DFT results

With r2SCANh, we obtain for Ra2SiS4 (Pnma) a formation energy of -1.86 eV/atom.
Calculations on Bi5TiLa3 (P6_3/mcm) with r2SCAN meta-GGA yield a formation energy of -0.94 eV/atom.
Calculations on Cd2EuSb2 (P-3m1) with r2SCAN meta-GGA yield a formation energy of -0.64 eV/atom.
With DFT (PBE), we obtain for InLuSrBr6 (P312) a formation energy of -1.69 eV/atom.
With r2SCAN meta-GGA, we obtain for BeIrOsThSi (P2_1/m) (treated as non-magnetic) a formation energy of -0.78 eV/atom.
Calculations on hexagonal strontium nickelate with DFT (PBE) yield a formation energy of -1.67 eV/atom.
With r2SCAN meta-GGA, we obtain for Cu3Ca2Ba2TlO9 (P4/mmm) a formation energy of -1.87 eV/atom.
Calculations on NaKS2O7 (P1) with r2SCAN meta-GGA yield a formation energy of -1.75 eV/atom.
With r2SCAN meta-GGA, we obtain for Mo3Tl3SbSe3 (P6_3/m) a formation energy of -0.37 eV/atom.
With r2SCAN meta-GGA, we obtain for CoRe7N2 (P-6m2) a formation energy of -0.04 eV/atom.
Calculations on MgTe2O5 (Pbcn) with HSEsol yield a formation energy of -1.54 eV/atom.
With r2SCAN+rVV10, we obtain for LuNaO2 (Fd-3m) a formation energy of -3.11 eV/atom.